Calculated properties

Crystal	Space group	Case	Functional	Remark	Result	expt.
D022 Al<sub>3</sub>Nb	I4/mmm, no. 139	+1.2% uniaxial strain parallel to [001]	PBEsol	-	wavenumber of the lowest-lying optical phonon at the Brillouin zone centre (negative if imaginary) 169.4 cm^-1	-
AlAs<sub>4</sub>Ga<sub>6</sub>P<sub>3</sub>	R3m, no. 160	uniaxial [11-20] strain of +3%, laterally clamped	PET-OMat-S (machine-learned potential)	-	ΔE vs. the undeformed cell 7.775 meV per atom; uniaxial stress (tension positive) 3.591 GPa	-
CoFe<sub>8</sub>Mn<sub>3</sub>	R32, no. 155	uniaxial [1-100] strain of -2.25%, laterally clamped	MEAM (force field)	-	ΔE vs. the undeformed cell 3.251 meV per atom; uniaxial stress (tension positive) -4.545 GPa	-
MgPbS<sub>6</sub>Zr<sub>2</sub>	Pmm2, no. 25	ε<sub>biax</sub> = -0.5% in the (100) plane	PET-OMAD-S (machine-learned potential)	-	cell volume per atom 27.1 Å3/atom	-
ordered Ga<sub>0.5</sub>Al<sub>0.5</sub>N	P3m1, no. 156	ε<sub>biax</sub> = +4.5% in the (0001) plane	CHGNet 0.3.0 (machine-learned potential)	-	ΔE vs. the undeformed cell 39.97 meV per atom; average in-plane stress (σ<sub>xx</sub> + σ<sub>yy</sub>)/2 (tensile > 0) 12.40 GPa	-
N<sub>5</sub>V<sub>4</sub>Zr	Immm, no. 71	+2.4% uniaxial strain parallel to [100]	r2SCAN	-	maximum distance from N to its first-shell neighbors 2.277 angstrom; average transverse strain -0.690 %	-
ZrMoCoSi2	I-4m2	+0.5% biaxial strain in the (001) plane	PBEsol	-	net magnetic moment μ 0.18 Bohr magnetons per atom	-
1T-Cl<sub>2</sub>Fe	-	with the lattice vectors of FeBr<sub>2</sub>	vdW-DF	-	near-Fermi-level density of states (DOS, window half-width ≈ 0.2 eV) 1.347 states/eV per atom; avg. Fermi velocity v<sub>F</sub> 0.794 10⁵ m/s; degree of spin polarisation around E<sub>F</sub> -100 %; highest spin magnetic moment among all atomic sites 3.649 μB	unstrained Cl2Fe (hexagonal, R-3m): ordered moment 4.4 μB (for Fe, neutron diffraction)
AsBrZn<sub>2</sub>	R3m, no. 160	[0001], [1-100] shear strain component = +0.75%	optB88-vdW	-	wavenumber of the lowest-lying optical phonon at the Brillouin zone centre (negative if imaginary) 49.07 cm^-1	-
ordered AlP<sub>0.2</sub>As<sub>0.8</sub>	R3m, no. 160	ε<sub>biax</sub> = +1% in the (0001) plane	PBE	-	perpendicular strain ε<sub>⊥</sub> along the (0001) normal -0.484 %	-
hcp Fe	P63/mmc	+1% biaxial strain in the (0001) plane	MEAM (force field)	without LO-TO splitting	highest optical phonon frequency at Γ 258 cm^-1	-
ordered ZnS<sub>0.8</sub>Te<sub>0.2</sub>	I-4m2, no. 119	-	PET-OMat-S (machine-learned potential)	-	Hill shear modulus 29.10 GPa; polycrystalline Young's modulus (Hill) 75.44 GPa; elastic tensor component C<sub>11</sub> 110.6 GPa; elastic tensor component C<sub>12</sub> 25.86 GPa; elastic tensor component C<sub>13</sub> 49.58 GPa; elastic tensor component C<sub>33</sub> 84.73 GPa	-
AsMn<sub>2</sub>Na<sub>2</sub>P	P4mm, no. 99	-	PBE	-	highest spin magnetic moment among all atomic sites 3.379 μB	-
AlGa<sub>2</sub>N<sub>3</sub>	P6<sub>3</sub>mc, no. 186	-	SevenNet-0 (machine-learned potential)	-	cell volume per atom 11.3 Å3/atom	-
AgCr<sub>3</sub>O<sub>12</sub>V<sub>4</sub>	P1, no. 1	-	r2SCAN	-	net magnetic moment μ 0.75 Bohr magnetons per atom	-
Al<sub>2</sub>GaN<sub>4</sub>Y	P-42m, no. 111	+0.5% uniaxial strain parallel to [001]	PBEsol	-	cell volume per atom 12.4 Å3/atom	-
3C-CSi	F-43m, no. 216	uniaxial [110] strain of +1.5%, laterally clamped	PW91	-	calculated band-gap energy 1.38 eV	unstrained CSi (β (cubic, diamond-type), F-43m): band gap 2.2 eV
Hf<sub>2</sub>O<sub>8</sub>TiZr	I-4, no. 82	-	CHGNet 0.3.0+D3(BJ) (machine-learned potential)	-	cell volume per atom 11.0 Å3/atom	-
ErCo2In3	Cmcm	-	PBE	-	a 9.230 angstrom; b-axis lattice constant 8.756 angstrom; c-axis lattice parameter 5.698 angstrom	-
AcN	P6<sub>3</sub>mc, no. 186	ε<sub>biax</sub> = -0.75% in the (0001) plane	TPSS	-	ΔE vs. the undeformed cell 0.601 meV per atom; average in-plane stress (σ<sub>xx</sub> + σ<sub>yy</sub>)/2 (tensile > 0) -0.525 GPa	-
CoIr<sub>2</sub>	P-3m1, no. 164	(0001) biaxial strain, ε<sub>∥</sub> = +3%, ε<sub>⊥</sub> = 0	r2SCAN	-	net magnetic moment μ 0.64 Bohr magnetons per atom	-
LuO<sub>7</sub>ScSi<sub>2</sub>	C2, no. 5	-	PBEsol	-	d<sub>min</sub>(Si–first shell) 1.632 angstrom; maximum distance from Si to its first-shell neighbors 1.639 angstrom	-
Fe<sub>2</sub>LiNaP<sub>2</sub>	P4mm, no. 99	-	MACE-MPA-0 (machine-learned potential)	-	Hill shear modulus 36.67 GPa; polycrystalline Young's modulus (Hill) 88.23 GPa; elastic tensor component C<sub>11</sub> 136.6 GPa; elastic tensor component C<sub>12</sub> 42.40 GPa; elastic tensor component C<sub>13</sub> 25.15 GPa; elastic tensor component C<sub>33</sub> 49.16 GPa	-
LiSbTe<sub>2</sub>	P-3m1, no. 164	uniaxial [0001] strain of -3%, laterally clamped	MACE-MPA-0 (machine-learned potential)	-	ΔE vs. the undeformed cell 3.589 meV per atom; uniaxial stress (tension positive) -1.448 GPa	-